First-principles data

| compound | space group | case | functional | remark | ⁴⁷Ti QCC [MHz] | electric field gradient asymmetry parameter |
|---|---|---|---|---|---|---|
| rutile TiO2 | P42/mnm | W on Ti's site, charge 0, spin 1, about Cs symmetry, nucleus: Ti with 6 O at 1.93 to 2.00 Å, 3.56 Å from the atom with the most spin | HSE | not checked against measurements | -9.75 | 0.70 |